Simulation summary

Sr2ScNbO6 in C2/c was studied in SevenNet-l3i5+D3(BJ) (machine-learned potential), where its volume equals 13.3 Å³ per atom.
PtCuIr intermetallic in F-43m was studied in PET-OMat-S (machine-learned potential), where its volume equals 15.8 Å³ per atom.